Computed values

Within DFT (PBE), UB (C2/m, No. 12) is found to have a calculated energy gap of 0.00 eV.
Ba4Cr2S4I5 (I4/m) was studied in r2SCAN+rVV10, where its calculated energy gap equals 0.58 eV.